First-principles data

formula	space group	system	theory	result
4H-silicon carbide	P6<sub>3</sub>mc, #186	substitutional gold impurity at the silicon site (Au<sub>Si</sub>), 4H polytype, charge -2, spin 1/2, on the hexagonal site of Si, about Cs symmetry, nucleus: C with 4 Si at 1.87 to 1.90 Å, 4.79 Å from the atom with the most spin, mean of 4 alike	PBEsol on HSE06 geometries	isotropic ¹³C hyperfine coupling constant 4.44 MHz; dipolar ¹³C hyperfine coupling constant T (A∥ = a<sub>iso</sub> + 2T) 1.32 MHz; net spin within the atom's Voronoi cell 0.012 electrons
cubic diamond (carbon)	-	boron-silicon pair (B<sub>C</sub>–Si<sub>C</sub>), charge 0, spin 1/2, about C3v symmetry, nucleus: C with 4 C at 1.53 to 1.54 Å, 4.8 Å from the atom with the most spin, mean of 3 alike	HSE	isotropic ¹³C hyperfine coupling constant 3.20 MHz; dipolar ¹³C hyperfine coupling constant T (A∥ = a<sub>iso</sub> + 2T) 0.94 MHz; net spin within the atom's Voronoi cell 0.006 electrons; PAW-sphere s spin population of the atom 0.001 electrons; l = 1 component of the spin population in the atom's PAW sphere 0.004 electrons